{"formula": "Al2Ga4P3As3", "sg": "P1, No. 1", "xc": "DFT-PBE", "orientationally averaged effective hole mass (harmonic average) [mₑ]": 0.172}
{"formula": "β-cristobalite SiO2", "sg": "I-42d", "case": "under +1% of biaxial strain in the (001) plane", "measured": "unstrained SiO2 (phase not stated): band gap 8.95 eV", "xc": "DFT-PBEsol", "calculated widest gap in the density of states around E_F [eV]": 5.615, "calculated E_gap (HOMO-LUMO) [eV]": 5.615}
{"formula": "SnC (tin carbide)", "sg": "R3m, No. 160", "case": "neutral copper interstitial defect (Cu_i), cell size N_atoms = 32", "xc": "DFT (r2SCAN)", "electronic DOS in a window of about ±0.4 eV centered on the Fermi energy [states/eV per atom]": 0.114}
{"formula": "LaAgO2", "sg": "R-3m", "case": "(11-20) surface, 3.8 Å film", "xc": "DFT-PBE", "mean NN distance [Å]": 2.079, "slab thickness between the outermost nuclei [Å]": 1.715, "closest atom–atom distance [Å]": 2.025}
{"formula": "Nb2TaCN2", "sg": "I4mm", "case": "(110) surface, 6.6 Å film", "xc": "DFT (r2SCAN)", "calculated E_g [eV]": 0.00}
{"formula": "Mg4ZnO5", "sg": "Immm", "case": "(001) surface, 14.9 Å film", "xc": "RPBE", "remark": "doubtful: it includes the strain energy of another functional's geometry", "surface formation energy [J m-2]": 2.18}
{"formula": "B1 calcium selenide", "case": "substitutional tellurium impurity at the selenium site (Te_Se), 1 of 16 replaced", "measured": "undoped CaSe (NaCl structure, Fm-3m): band gap 3.85 eV (2 K, indirect, X-Gamma)", "xc": "HSE06@PBE", "calculated widest gap in the density of states around E_F [eV]": 3.081, "calculated E_gap (HOMO-LUMO) [eV]": 3.081}
{"formula": "Sn3Ge", "sg": "P-4m2", "xc": "GFN1-xTB (tight binding)", "ΔE_mix vs. Fd-3m Ge and Fd-3m Sn [meV/atom]": -182.1}
{"formula": "zinc-blende BP", "sg": "F-43m", "measured": "formation enthalpy -27.6 kcal/mol (cubic, 298 K)", "xc": "rev-vdW-DF2", "remark": "doubtful: it includes the strain energy of another functional's geometry", "E_form [eV/atom]": -0.45}
{"formula": "spinel cadmium chromium selenide", "sg": "Fd-3m, No. 227", "case": "neutral vacancy on the chromium sublattice (V_Cr), 28 atoms per supercell, pure elements as reference", "xc": "PET-OMat-S (machine-learned potential)", "energy of formation [eV]": 2.82}
{"formula": "YRu2Si2", "sg": "I4/mmm", "case": "(100) surface, 8.3 Å film", "xc": "PET-OMat-S (machine-learned potential)", "surface formation energy [J m-2]": 2.17}
{"formula": "WTeCrMoO12", "sg": "P4, No. 75", "xc": "DFT-PBEsol", "remark": "doubtful: the cell and its end members may not have kept one structure", "mixing energy relative to WTeMo2O12 and WTeCr2O12 in the P4 structure [meV/atom]": 24.77}
{"formula": "fluorite-type Al2Cu", "case": "(1 1 1) facet, 6.6 Å slab", "xc": "DFT (LDA)", "electronic DOS in a window of about ±0.2 eV centered on the Fermi energy [states/eV per atom]": 0.541}
{"formula": "Ag (silver)", "case": "(0001) surface slab, ~12 Å thick", "xc": "DFT-PBE", "remark": "doubtful", "electronic DOS in a window of about ±0.2 eV centered on the Fermi energy [states/eV per atom]": 0.291}
{"formula": "Al2GaB3N3P3", "sg": "P31m, No. 157", "case": "(10-10) facet, 4.8 Å slab", "xc": "PBE0@PBE", "calculated E_g [eV]": 3.03}
{"formula": "Na2RuO3", "sg": "C2/m, No. 12", "xc": "MACE-MPA-0 (machine-learned potential)", "E_form [eV/atom]": -1.44}
{"formula": "CuInTe2", "sg": "C2/m", "case": "(010) surface, 6.2 Å film", "xc": "DFT-PBE", "workfunction [eV]": 4.49}
{"formula": "RhPtO4", "sg": "Cmmm, No. 65", "xc": "PW91", "electronic DOS in a window of about ±0.4 eV centered on the Fermi energy [states/eV per atom]": 0.592}
{"formula": "SrEuSi4", "sg": "I-4m2, No. 119", "xc": "PET-OMat-S (machine-learned potential)", "volume [Å3/atom]": 21.9}
{"formula": "GeSiN2O", "sg": "Cm, No. 8", "case": "neutral vacancy on the silicon sublattice (V_Si), 30 atoms per supercell, pure elements as reference", "xc": "SevenNet-0 (machine-learned potential)", "energy of formation [eV]": 12.42}
{"formula": "TaC", "sg": "I4/mmm", "case": "neutral O interstitial, under -1.6% of biaxial strain in the (001) plane, 32-atom cell", "xc": "DFT-PBE", "largest host-atom relaxation distance [Å]": 0.340}
{"formula": "ZrGe (zirconium monogermanide)", "sg": "Pnma, No. 62", "case": "(1 0 0) facet, 3.5 Å slab", "xc": "DFT-PBE", "electronic DOS in a window of about ±0.2 eV centered on the Fermi energy [states/eV per atom]": 0.879}
{"formula": "rock-salt ScN", "sg": "Fm-3m", "case": "(110) surface, 16.0 Å film", "xc": "DFT-PBEsol", "remark": "doubtful: it includes the strain energy of another functional's geometry", "surface formation energy [J m-2]": 2.86}
{"formula": "ZnSiO3 (zinc metasilicate)", "sg": "C2/m, No. 12", "case": "(0 0 1) facet, 16.6 Å slab", "xc": "DFT-PBEsol", "IP [eV]": 7.66}